Calculated properties

According to transition-state theory on r²SCAN+rVV10, the etch step (*Si)2(*SiCl)GeCl + HCl(g) → (*Si)2GeCl2 + *SiHCl (HCl breaking the Ge-Si dimer bond; Ge in place of the reacting Si atom) on Si(100)-(2×1), with one Cl on each dimer atom (1.18 nm² cell) (remark: this method missed its lab check on barriers; a lower path may exist) has a log10 of the rate of crossing the barrier in s⁻¹ (from the gas at 1 Torr, per free site, 25 °C) of -26.2, a log10 of the rate of crossing the barrier in s⁻¹ (from the gas at 1 Torr, per free site, 250 °C) of -13.6, a log10 of the rate of crossing the barrier in s⁻¹ (from the gas at 1 Torr, per free site, 600 °C) of -6.8, a log10 of the rate constant of crossing the barrier in s⁻¹ (from the adsorbed state, 25 °C) of -19.7 and a log10 of the rate constant of crossing the barrier in s⁻¹ (from the adsorbed state, 250 °C) of -6.2.